First-principles data

O vacancy near the o-Hf0.5Zr0.5O2(100)/a-Al2O3 interface, 0.1 Å deep in the a-Al2O3 layer measured from interface 2, bonded to 2 Al, 1 Hf and 1 Zr; HISS (remark: one site in one model; the same calculation in HSE06 missed its lab check); ε(0/-1) − E_VBM (orthorhombic Hf0.5Zr0.5O2): 5.67 eV